Simulation summary

Task: estimate the r²SCAN molecular dynamics result for one impact of a neutral 15 eV He atom on bare (100) face of W (0° off-normal, 0 K slab, initial line of flight 0.90 Å from W in the top layer and 1.31 Å from W at z = 1.5 Å, depth z positive into the slab from the outermost host atom) (remark: one trajectory, not a mean).
Answer: kinetic energy (KE) of the substrate atoms at a simulation time of 0.5 fs 0.00 eV, kinetic energy (KE) of the substrate atoms at a simulation time of 2.9 fs 0.00 eV, kinetic energy (KE) of the substrate atoms at a simulation time of 5.3 fs 0.00 eV, kinetic energy (KE) of the substrate atoms at a simulation time of 7.8 fs 0.00 eV, kinetic energy (KE) of the substrate atoms at a simulation time of 10.6 fs 0.06 eV and kinetic energy (KE) of the substrate atoms at a simulation time of 11.2 fs 0.12 eV

Q: What does r²SCAN molecular dynamics give for one impact of a neutral 6.8 eV Xe atom on bare (111) face of Pt (incident angle 45° (0° = normal), undeflected path 1.31 Å from one Pt and 1.61 Å from a second, both in the top layer, sample at 0 K, depths referenced to the topmost host atom, negative outward) (remark: one trajectory, not a mean)?
A: The kinetic energy (KE) of the substrate atoms at a simulation time of 129.2 fs is 0.75 eV, the kinetic energy (KE) of the substrate atoms at a simulation time of 135 fs is 0.95 eV, the kinetic energy (KE) of the substrate atoms at a simulation time of 191.3 fs is 1.00 eV, the kinetic energy (KE) of the substrate atoms at a simulation time of 243.1 fs is 0.69 eV, the kinetic energy (KE) of the substrate atoms at a simulation time of 294.7 fs is 0.92 eV and the kinetic energy (KE) of the substrate atoms at a simulation time of 346.7 fs is 1.33 eV.

Task: estimate the r²SCAN molecular dynamics result for one impact of a neutral 15 eV Ar atom on bare Si(100), with buckled dimers (p(2×2)) (incident along the normal, aimed at a point 0.1 Å from the middle of the widest gap between the top atoms, on a line that passes 2.00 Å from Si 1.4 Å below the top and 0.10 Å from Si 2.7 Å below the top, slab at 0 K, depths below the host's highest atom, negative above it) (remark: one trajectory, not a mean).
Answer: kinetic energy (KE) of the substrate atoms at a simulation time of 671.7 fs 4.62 eV

Q: What does r²SCAN molecular dynamics give for one impact of a neutral 25 eV Ar atom on bare monoclinic HfO2(-111) (incident along the normal, aimed at a point 0.1 Å from the highest Hf atom, on a line that passes 1.69 Å from O at the top and 0.10 Å from Hf 0.9 Å below the top, slab at 0 K, depths below the host's highest atom, negative above it) (remark: one trajectory, not a mean)?
A: The kinetic energy (KE) of the substrate atoms at a simulation time of 1.2 fs is 0.00 eV, the kinetic energy (KE) of the substrate atoms at a simulation time of 7.1 fs is 0.00 eV, the kinetic energy (KE) of the substrate atoms at a simulation time of 13 fs is 0.00 eV, the kinetic energy (KE) of the substrate atoms at a simulation time of 19 fs is 0.03 eV, the kinetic energy (KE) of the substrate atoms at a simulation time of 25.2 fs is 0.40 eV and the kinetic energy (KE) of the substrate atoms at a simulation time of 31.1 fs is 4.18 eV.